Computed values

Compound & Symmetry & Method & Wavenumber of the most intense infrared band [cm⁻¹] & Integrated intensity of the strongest infrared absorption band [km/mol] & Total intensity of the IR-active modes [km/mol] & Highest LO frequency of the IR-active modes [cm⁻¹] \\
\hline
AuSnF6 & P-1 & r2SCAN+rVV10 and HSE06 & 521 & 554 & 1915 & 661 \\